GaAlP2 in R3m | optB88-vdW | hole mass (harmonic mean over directions) 0.267 m_e